Ge–Ge oxidation by H2O2(aq) in the Ge(GeH3)2(OH)-GeH3 cluster model of Ge, 1 M etchant, 3 extra explicit solvent waters, competing path to the lowest found, oxidation in multiple steps
functional: ωB97M-V/SMD//B3LYP-D4
remark: this method missed its lab check; ωB97M-V's barriers for Ge and SiGe are far above those from measured etch rates
Gibbs energy barrier at 25 °C (largest rise from the reactants or any minimum reached first): 159.1 kJ/mol

attack of HF2⁻, accompanied by NH4⁺, that cleaves the Si–Ge bond of SiH(GeH3)2-GeH3 (a molecular model of SiGe) in water, microsolvated by 3 additional H2O, c(preassociated etchant) = 1 mol/L, competing associative path, not the lowest path found
functional: r2SCAN-D4/SMD//B3LYP-D4
remark: this method missed its lab check; ωB97M-V's barriers for Ge and SiGe are far above those from measured etch rates
Gibbs energy barrier at 25 °C (largest rise from the reactants or any minimum reached first): 94.1 kJ/mol

aqueous Si-Si bond oxidation by H2O2 with added NH3 in the SiHF2-SiH3 cluster used to model silicon, cluster + 3 explicit waters, 1 mol dm⁻³ etchant as a preassociated complex, competing non-lowest path, multistep oxidation
functional: ωB97M-V/SMD//B3LYP-D4
remark: this method missed its lab check
Gibbs energy barrier at 25 °C (largest rise from the reactants or any minimum reached first): 32.3 kJ/mol

aqueous cleavage of the Si-O bond of Si(CH2OH)(OH)2-OSiH3 (a cluster model of a low-k film or a silane's monolayer) by H3PO4, microsolvated by 3 extra waters, 1 mol/L etchant, associative route, not the most favorable path found
functional: ωB97M-V/SMD//B3LYP-D4
remark: this method missed its lab check
Gibbs energy barrier at 25 °C (largest rise from the reactants or any minimum reached first): 79.2 kJ/mol

aqueous cleavage of the Si-H bond of Si-H at a corner of a ten-atom cage cut from silicon and capped with H, as on a (111) face (a cluster model of silicon) by water (helped by H3PO4), 3 additional explicit H₂O, etchant at 1 mol L⁻¹, alternative pathway (direct, no adduct) rather than the lowest found
functional: r2SCAN-D4/SMD//B3LYP-D4
remark: this method missed its lab check
Gibbs energy barrier at 25 °C (largest rise from the reactants or any minimum reached first): 141.1 kJ/mol

Hf-O bond cleavage in the Hf(OH)3-OZr(OH)3 cluster model of doped or mixed HfO2 by H3PO4 in aqueous solution, explicit solvation by 3 extra H2O, etchant conc. 1 M, alternate mechanism to the lowest found, via initial addition of the new ligand to the metal
functional: LC-ωPBE-D3(BJ)/SMD//B3LYP-D4
remark: this method missed its lab check; a structure keeps a stray imaginary mode; the metal has fewer neighbors than in many solids, so may react far more easily than its film; the metal may hold too few waters; ωB97M-V's barriers on metals are below measured ones; forms with a further bridge, which can be much lower, were left out
Gibbs energy barrier at 25 °C (largest rise from the reactants or any minimum reached first): 61.0 kJ/mol

aqueous cleavage of the Si-P bond of SiH2(OH)-PH2 (a cluster model of phosphorus-doped silicon) by F⁻ with NH4⁺, associative route in 1 M pre-associated etchant with 3 extra explicit solvent waters
functional: LC-ωPBE-D3(BJ)/SMD//B3LYP-D4
remark: this method missed its lab check
Gibbs energy barrier at 25 °C (largest rise from the reactants or any minimum reached first): 55.8 kJ/mol
log10 of the Eyring rate per bond in s⁻¹ (25 °C, 1 mol/L of preassociated etchant): 3.0

the aqueous oxidation of the Si-Si bond of Si(OSiH3)(SiH3)(OH)-SiH3 (a cluster model of silicon with oxygen) by peracetic acid, 3 further explicit waters, etchant at 1 mol/L, an alternative to the lowest path found, multistep oxidation
functional: r2SCAN-D4/SMD//B3LYP-D4
remark: this method missed its lab check
Gibbs energy barrier at 25 °C (largest rise from the reactants or any minimum reached first): 53.8 kJ/mol

Ga–N bond cleavage in Ga(OH)F(H2O)-NHGa(OH)2(H2O) (a cluster model of GaN) by HF2⁻ in aqueous solution, 3 extra explicit H2O, [etchant] = 1 M, incoming ligand coordinates to the metal first
functional: ωB97M-V/SMD//B3LYP-D4
remark: this method missed its lab check; the metal has fewer neighbors than in many solids, so may react far more easily than its film; the metal may hold too few waters; ωB97M-V's barriers on metals are below measured ones; forms with a further bridge, which can be much lower, were left out
Gibbs energy barrier at 25 °C (largest rise from the reactants or any minimum reached first): 67.4 kJ/mol
log10 of the Eyring rate per bond in s⁻¹ (25 °C, 1 mol/L of etchant): 1.0

scission of the In-O linkage in In(OH)2(H2O)-OZn(OH)(H2O)2, a cluster model for an oxide containing In, Ga, Zn or Sn such as IGZO or ITO, by HCl in water, via initial addition of the incoming ligand to the metal, 1 M etchant as a preformed complex, 3 added explicit waters
functional: r2SCAN-D4/SMD//B3LYP-D4
remark: this method missed its lab check; the metal has fewer neighbors than in many solids, so may react far more easily than its film; the metal may hold too few waters; ωB97M-V's barriers on metals are below measured ones; forms with a further bridge, which can be much lower, were left out
Gibbs energy barrier at 25 °C (largest rise from the reactants or any minimum reached first): 29.5 kJ/mol
log10 of the Eyring rate per bond in s⁻¹ (25 °C, 1 mol/L of preassociated etchant): 7.6

reaction of F⁻ with SiH3-SiH3 in water breaking the Si-Si bond (cluster model of Si), no further explicit waters, etchant at 1 mol/L, associative path
functional: ωB97M-V/SMD//B3LYP-D4
remark: this method missed its lab check; rough, as its top isn't a saddle; with so few waters the barrier may be far off
Gibbs energy barrier at 25 °C (largest rise from the reactants or any minimum reached first): 32.9 kJ/mol
log10 of the Eyring rate per bond in s⁻¹ (25 °C, 1 mol/L of etchant): 7.0

oxidation of the Si–H bond in the silicon cluster model Si(SiH3)3–H by aqueous H2O2, stepwise oxidative pathway, 1 M etchant, 2 added explicit waters
functional: r2SCAN-D4/SMD//B3LYP-D4
remark: this method missed its lab check
Gibbs energy barrier at 25 °C (largest rise from the reactants or any minimum reached first): 118.7 kJ/mol
log10 of the Eyring rate per bond in s⁻¹ (25 °C, 1 mol/L of etchant): -8.0

water-only wet step that hydrolyses the Si-O bond of Si(CH2CH2CF3)(CH3)2-OSiH3 (silylated oxide or low-k film cluster model), microsolvated by 3 additional waters, in pure water, associative channel
functional: ωB97M-V/SMD//B3LYP-D4
remark: this method missed its lab check
Gibbs energy barrier at 25 °C (largest rise from the reactants or any minimum reached first): 146.1 kJ/mol
log10 of the Eyring rate per bond in s⁻¹ (25 °C, in pure water): -12.8

Al–O bond cleavage in AlF2(H2O)-OAl(OH)2(H2O) (a cluster model of Al2O3) by F⁻ in aqueous solution, 3 extra explicit H2O, [etchant] = 1 M, incoming ligand coordinates to the metal first
functional: ωB97M-V/C-PCM//B3LYP-D4
remark: this method missed its lab check; the metal has fewer neighbors than in many solids, so may react far more easily than its film; the metal may hold too few waters; ωB97M-V's barriers on metals are below measured ones; forms with a further bridge, which can be much lower, were left out
Gibbs energy barrier at 25 °C (largest rise from the reactants or any minimum reached first): 43.7 kJ/mol
log10 of the Eyring rate per bond in s⁻¹ (25 °C, 1 mol/L of etchant): 5.1

Si–B scission in SiF3–BH3⁻ by OH⁻ in aqueous solution (cluster model for boron-doped Si), extra explicit waters: 3, etchant: 1 M, mechanism: associative
functional: DLPNO-CCSD(T)/CBS//B3LYP-D4 plus ωB97M-V/SMD solvation
remark: this method missed its lab check; continuum solvation is poor at so high a charge
Gibbs energy barrier at 25 °C (largest rise from the reactants or any minimum reached first): 119.6 kJ/mol
log10 of the Eyring rate per bond in s⁻¹ (25 °C, 1 mol/L of etchant): -8.2

the aqueous cleavage of the Si-Br bond of Si(SiH3)3-Br (a cluster model of silicon after a halogen's etch) by HF2⁻, 1 further explicit water, etchant at 1 mol/L, associative path
functional: r2SCAN-D4/SMD//B3LYP-D4
remark: this method missed its lab check; rough, as its top isn't a saddle; with so few waters the barrier may be far off
Gibbs energy barrier at 25 °C (largest rise from the reactants or any minimum reached first): 32.8 kJ/mol
log10 of the Eyring rate per bond in s⁻¹ (25 °C, 1 mol/L of etchant): 7.0

the aqueous cleavage of the Si-N bond of Si(CH3)(OH)2-NHSiH3 (a cluster model of SiCN) by two HF, 3 further explicit waters, etchant at 1 mol/L, its parts already together, associative path
functional: PBE0-D3(BJ)/SMD//B3LYP-D4
remark: this method missed its lab check; ωB97M-V's Si-N barriers are far below those from measured etch rates
Gibbs energy barrier at 25 °C (largest rise from the reactants or any minimum reached first): 43.0 kJ/mol
log10 of the Eyring rate per bond in s⁻¹ (25 °C, 1 mol/L of preassociated etchant): 5.3

H3PO4-induced splitting of MoO2(OH)-OMoO2OH (MoO3 model cluster) at its Mo–O bond under aqueous conditions, 1 further explicit water, etchant at 1 mol/L, an alternative to the lowest path found, a path on which the metal first binds the new group
functional: PBE0-D3(BJ)/SMD//B3LYP-D4
remark: this method missed its lab check; the metal has fewer neighbors than in many solids, so may react far more easily than its film; the metal may hold too few waters; ωB97M-V's barriers on metals are below measured ones; forms with a further bridge, which can be much lower, were left out
Gibbs energy barrier at 25 °C (largest rise from the reactants or any minimum reached first): 24.0 kJ/mol

Sc-O bond scission in Sc(OH)2(H2O)-OSi(OH)3 (Sc silicate cluster model) by H2O2 in water without O-O bond cleavage, explicit solvation by 3 extra H2O, etchant conc. 1 M, alternate mechanism to the lowest found, via initial addition of the new ligand to the metal
functional: PBE0-D3(BJ)/SMD//B3LYP-D4
remark: this method missed its lab check; rough, as a constrained structure stands in for a saddle; the metal has fewer neighbors than in many solids, so may react far more easily than its film; the metal may hold too few waters; ωB97M-V's barriers on metals are below measured ones; forms with a further bridge, which can be much lower, were left out
Gibbs energy barrier at 25 °C (largest rise from the reactants or any minimum reached first): 49.4 kJ/mol

Hf–O bond cleavage of the Hf(OH)3–OZr(OH)3 cluster (a doped/mixed HfO2 model) by OH⁻ in water, 1 M etchant, +3 explicit H2O, hydrolytic cleavage
functional: ωB97M-V/C-PCM//B3LYP-D4
remark: this method missed its lab check; the metal has fewer neighbors than in many solids, so may react far more easily than its film; the metal may hold too few waters; ωB97M-V's barriers on metals are below measured ones; forms with a further bridge, which can be much lower, were left out
Gibbs energy barrier at 25 °C (largest rise from the reactants or any minimum reached first): 72.5 kJ/mol
log10 of the Eyring rate per bond in s⁻¹ (25 °C, 1 mol/L of etchant): 0.1

the aqueous oxidation of the Si-Si bond of SiH(SiH3)F-SiH3 (a cluster model of silicon) by H2O2 with F⁻, 3 further explicit waters, etchant at 1 mol/L, its parts already together, multistep oxidation
functional: r2SCAN-D4/SMD//B3LYP-D4
remark: this method missed its lab check
Gibbs energy barrier at 25 °C (largest rise from the reactants or any minimum reached first, even off the path): 36.7 kJ/mol
log10 of the Eyring rate per bond in s⁻¹ (25 °C, 1 mol/L of preassociated etchant): 6.4

the aqueous oxidation of the Ge-Si bond of GeH2(SiH3)-SiH3 (a cluster model of SiGe) by H2O2, 1 further explicit water, etchant at 1 mol/L, multistep oxidation
functional: DLPNO-CCSD(T)/CBS//B3LYP-D4 plus ωB97M-V/SMD solvation
remark: this method missed its lab check; ωB97M-V's barriers for Ge and SiGe are far above those from measured etch rates
Gibbs energy barrier at 25 °C (largest rise from the reactants or any minimum reached first): 151.7 kJ/mol
log10 of the Eyring rate per bond in s⁻¹ (25 °C, 1 mol/L of etchant): -13.8

the aqueous cleavage of the Si-O bond of SiF3-OSi(CH3)3 (a cluster model of a silylated oxide or low-k film) by water, 3 further explicit waters, in pure water, associative path
functional: PBE0-D3(BJ)/SMD//B3LYP-D4
remark: this method missed its lab check
Gibbs energy barrier at 25 °C (largest rise from the reactants or any minimum reached first): 45.0 kJ/mol
log10 of the Eyring rate per bond in s⁻¹ (25 °C, in pure water): 4.9

the aqueous cleavage of the Si-O bond of SiF3-OSi(OH)3 (a cluster model of SiO2) by HF, 1 further explicit water, etchant at 1 mol/L, an alternative to the lowest path found, associative path
functional: LC-ωPBE-D3(BJ)/SMD//B3LYP-D4
remark: this method missed its lab check; a structure keeps a stray imaginary mode
Gibbs energy barrier at 25 °C (largest rise from the reactants or any minimum reached first): 51.3 kJ/mol